Crystal, Space group, Theory, Remark, E_g^dir − E_g (DD-r2SCANH) [eV]
RaHfS₃, "Pnma, no. 62", DD-r2SCANH with spin-orbit coupling, -, 0.00
Sn4SF6, R3, DD-r2SCANH with spin-orbit coupling, -, 0.23
DyZnAsO, "R3̄m, no. 166", DD-r2SCANH, 4f levels left out, 0.08
Ba₂Cu₂ThS₅, "C2/m, no. 12", DD-r2SCANH with spin-orbit coupling, -, 0.10
HgAl₂O₄, "Fd3̄m, no. 227", DD-r2SCANH with spin-orbit coupling, -, 0.00
Li12Cu10Te11, C2, DD-r2SCANH with spin-orbit coupling, -, 0.19
HgZnSnGeP₄, "I4̄, no. 82", DD-r2SCANH with spin-orbit coupling, -, 0.00
LiNd₃SiS₇, "P6₃, no. 173", DD-r2SCANH, 4f levels left out, 0.11
GaO, "R3̄m, no. 166", DD-r2SCANH with spin-orbit coupling, -, 0.04
LiZr₂N₃, "P3̄m1, no. 164", DD-r2SCANH with spin-orbit coupling, -, 0.66
Al₃BN₄, "I4̄2m, no. 121", DD-r2SCANH, -, 0.00
La₄N₂S₃, "Pnnm, no. 58", DD-r2SCANH with spin-orbit coupling, -, 0.59
RbNa₂Cu₃P₂, "R3̄m, no. 166", DD-r2SCANH with spin-orbit coupling, -, 0.00
Ba₁₂Zn₁₂ZrTiS₂₈, "I4/m, no. 87", DD-r2SCANH with spin-orbit coupling, -, 0.00
LiCaAlN₂, "P2₁/c, no. 14", DD-r2SCANH, -, 0.02
AlSF, P42/mmc, DD-r2SCANH, -, 0.33
LiCa₂Mg₂AlN₄, "C2/m, no. 12", DD-r2SCANH, -, 0.00
Li₂HgSiC₂, "I4̄2d, no. 122", DD-r2SCANH with spin-orbit coupling, -, 0.00
NaSbSe₂, "P2₁/c, no. 14", DD-r2SCANH with spin-orbit coupling, -, 0.01
Ge₃SiO₈, "P4̄2₁m, no. 113", DD-r2SCANH with spin-orbit coupling, -, 0.00
Pb₄ZnBeSi₄O₁₄, "P4̄, no. 81", DD-r2SCANH with spin-orbit coupling, -, 0.07
2H-WS₂, "P6₃/mmc, no. 194", DD-r2SCANH with spin-orbit coupling, -, 0.53
U₂V₂O₁₁, "P2₁/c, no. 14", DD-r2SCANH with spin-orbit coupling, -, 0.07
ZnGaPS, "Pmn2₁, no. 31", DD-r2SCANH with spin-orbit coupling, -, 0.05
LiY2CuSe4, R3m, DD-r2SCANH with spin-orbit coupling, -, 0.65
BiGa₂AsO₆, "R3, no. 146", DD-r2SCANH with spin-orbit coupling, -, 0.06
Cd₃BeSe₄, "P4̄3m, no. 215", DD-r2SCANH with spin-orbit coupling, -, 0.00
Cu₂Al₂Te₃S, "C2, no. 5", DD-r2SCANH with spin-orbit coupling, -, 0.00
CsScW2O8, P-3m1, DD-r2SCANH with spin-orbit coupling, -, 0.05
Ga₂S₃, "P3̄m1, no. 164", DD-r2SCANH with spin-orbit coupling, -, 0.24
Sr₂CaAl₂N₄, "C2/c, no. 15", DD-r2SCANH with spin-orbit coupling, -, 0.00
orthorhombic Y₂W₃O₁₂, -, DD-r2SCANH with spin-orbit coupling, -, 0.06